Calculated properties

r²SCAN predicts that In3PAsN [Imm2, #44] has a lowest zone-centre optic mode frequency (negative when imaginary) of 49.88 cm-1.
PET-MAD-S 1.6 (machine-learned potential) gives In2GeTe [I-42d, #122] (+1.6% biaxial strain in the (001) plane) a lowest zone-centre optic mode frequency (negative when imaginary) of 40.71 cm-1.
vdW-DF-C09 predicts that AlCu2Ir [F-43m, #216] has a lowest zone-centre optic mode frequency (negative when imaginary) of 164.7 cm-1.
Stillinger-Weber (force field) predicts that CdZnHgSe3 [Cc, #9] (+1% uniaxial strain along [010]) has a lowest zone-centre optic mode frequency (negative when imaginary) of 59.85 cm-1.
MACE-MPA-0 (machine-learned potential) gives Ag3Ti [P63/mmc, #194] (+2% biaxial strain in the (0001) plane) a lowest zone-centre optic mode frequency (negative when imaginary) of 48.22 cm-1.
PET-MAD-S 1.6 (machine-learned potential) gives GaIn4P4As [Imm2, #44] (on the lattice of In4GaP4Sb) a lowest zone-centre optic mode frequency (negative when imaginary) of 51.26 cm-1.
GGA-PBEsol predicts that Pb2Hg2AsP2Sb [C2, #5] (on the lattice of Cd2Pb2AsP2Sb) has a lowest zone-centre optic mode frequency (negative when imaginary) of 25.34 cm-1.
HSE06+D3(BJ) predicts that TiSSe [P63mc] (on the lattice of SnSSe) has a lowest zone-centre optic mode frequency (negative when imaginary) of 21.28 cm-1.
GGA-PBEsol gives SnGeSi4 [P3m1, #156] a lowest zone-centre optic mode frequency (negative when imaginary) of 57.44 cm-1, an average κL at 300 K of 39.78 W/m-K, a phonon thermal conductivity κph in the plane normal to c at 300 K of 45.19 W/m-K, a lattice thermal conductivity in the c direction at 300 K of 28.95 W/m-K and a Tr(κL)/3 at 300 K with zero isotopic mass variance of 45.91 W/m-K.
MACE-MPA-0 (machine-learned potential) gives Sn4CuPd2 [R-3m, #166] (-0.8% biaxial strain in the (10-10) plane) a lowest zone-centre optic mode frequency (negative when imaginary) of 46.33 cm-1.
SevenNet-0 (machine-learned potential) predicts that TiCaBaSe4 [P4/nbm, #125] has a lowest zone-centre optic mode frequency (negative when imaginary) of 10.95 cm-1.
rVV10 predicts that TeAsBr [P3m1, #156] (on the lattice of TeAsCl) has a lowest zone-centre optic mode frequency (negative when imaginary) of 84.91 cm-1.
MACE-MPA-0+D3(BJ) (machine-learned potential) predicts that Sn2Cu4Se3STe2 [P1, #1] has a lowest zone-centre optic mode frequency (negative when imaginary) of 39.77 cm-1.
PET-OMat-S (machine-learned potential) gives anti-CdCl2-type Y2C (+4.5% shear strain between [11-20] and [1-100]) a lowest zone-centre optic mode frequency (negative when imaginary) of 128.6 cm-1.
PET-MAD-S 1.6 (machine-learned potential) predicts that Ba2TlKBr6 [R3, #146] has a lowest zone-centre optic mode frequency (negative when imaginary) of 30.33 cm-1.
SevenNet-l3i5 (machine-learned potential) gives Rb2NaKSe2 [P4mm, #99] a lowest zone-centre optic mode frequency (negative when imaginary) of -66.94 cm-1.